Calculated properties

Q: What does HSE06 on r²SCAN geometries give for an O atom (neighbours Zn at 1.93 Å (which has 3 O), Zn at 2.02 Å (4 O), In at 2.10 Å (5 O), In at 2.25 Å (6 O); 2.25 Å from the defect) at an O vacancy (charge +2; the missing O was bonded to 1 In and 3 Zn; nearest metals Zn at 1.9 Å, Zn at 2.1 Å, In at 2.6 Å, Zn at 2.9 Å and Ga at 3.3 Å) in amorphous InGaZnO$_4$ generated with a cooling rate of 270 K/ps (remark: such values missed their lab check; a learned potential made the glass; includes a lasting rearrangement of the glass)?
A: The NQCC C_Q for ¹⁷O is 2.81 MHz and the η$_Q$ is 0.60.